First-principles data

Within RPBE on rescaled r²SCAN geometries, an isolated 1.83 nm thick (110) slab of cubic Al (Fm$\bar{3}$m, no. 225) (13 atomic layers) is found to have a DOS at E$_{F}$ of 0.430 states/(eV atom).
A C atom (bonded to 2 O and C) of intact adsorbed tBuCOOH on a-Al$_{2}$O$_{3}$ with OH coverage of 7.2 nm⁻² (coverage 0.90 per nm²) was studied in r²SCAN on r²SCAN+rVV10 geometries (remark: one small patch, and a learned potential made the glass; the surface is metastable, as it has a lower form), where its atoms-in-molecules (AIM) charge on C in the ground state equals 1.57 e.
An N atom (in C4H12N, which has no bond to the surface; bonded to 3 H and C; donating 2 H bonds to O) of reacted BuNH2 (turned into C4H12N (with H from the slab, with no bond to the surface)) on (111)-oriented TiN with O on every N site of the next growth layer and H attached to one of every three such O atoms (coverage 1.08 per nm²) was studied in PBEsol ΔSCF on r²SCAN+rVV10 geometries (remark: its lab check passed, but had no case like this; an idealized termination; other products may be lower; the hole is probably overscreened in this small cell; a charge-transfer final state, so the main line may lie higher), where its N 1s binding energy (referenced to the Fermi level, calibrated to one measured line) equals 402.17 eV and its N 1s core-level shift with respect to the substrate line equals 4.73 eV.
pseudomorphic Nb on Ir(111) was studied in RPBE (remark: the same calculation in r2SCAN+rVV10 missed its lab check on wetting), where its ΔE per atom for adding monolayer 1 from unstrained bulk metal (< 0 for wetting) equals -0.09 eV, its energy change per atom on transferring metal from its unstrained bulk to monolayer 2 equals 0.20 eV, its energy change per atom on transferring metal from its unstrained bulk to monolayer 3 equals 0.37 eV, its areal energy cost of depositing the first monolayer from the bulk metal (negative if favorable) equals -0.21 J m⁻², its cohesive energy per atom of the first monolayer on the substrate, including film–substrate bonding, vs. free atoms (positive = bound) equals 6.47 eV and its ΔE$_{bury}$ per atom (first ML beneath one substrate layer) equals -0.90 eV.
the gas-phase reaction TiCl3(OAc) → TiCl3 + OAc was studied in a collision-limit estimate on PBE0-D3(BJ) (remark: not checked against measurements), where its log10 of an upper bound on the high-pressure rate constant in s⁻¹ at 200 °C equals -21.7, its log10 of an upper bound on the high-pressure rate constant in s⁻¹ at 300 °C equals -14.6 and its log10 of an upper bound on the high-pressure rate constant in s⁻¹ at 400 °C equals -9.6.
Within harmonic transition-state theory on optB88-vdW//rev-vdW-DF2, the reaction BH3* + F* → BH2* + HF* on Mo(111) (remark: the same calculation in rev-vdW-DF2 missed its lab check on barriers) is found to have a log₁₀(k$_{1}$/s⁻¹), forward step, per site with θ = 1 for each adsorbed reactant, T = 200 °C of -1.3, a log₁₀(k$_{1}$/s⁻¹), forward step, per site with θ = 1 for each adsorbed reactant, T = 300 °C of 1.2, a log₁₀(k$_{1}$/s⁻¹), forward step, per site with θ = 1 for each adsorbed reactant, T = 400 °C of 3.0 and a log10 of the backward rate constant in site⁻¹ s⁻¹ at 300 °C and unit coverages of 12.5.
the gas-phase electron-impact dissociative ionization e + RhF$_{3}$ → RhF$_{2}$⁺ + F + 2e was studied in B2GP-PLYP-D3(BJ)//ωB97X-D3(BJ) (remark: not checked against measurements), where its minimum energy thermochemically required for the reaction at 0 K equals 13.23 eV.
antipolar orthorhombic (Pbca) Hf0.5Zr0.5O2 (clamped to the polar phase's (111) plane at 0% biaxial strain, in its own lowest orientation, one quasi-random Hf16Zr16O64 cell) was studied in r²SCAN+rVV10, where its effective coordination number of hafnium equals 6.9, its mean bond length at Hf sites equals 2.138 angstrom, its effective coordination number of zirconium equals 6.8, its mean bond length at Zr sites equals 2.150 angstrom, its effective coordination number of oxygen equals 3.5 and its mean bond length at O sites equals 2.142 angstrom.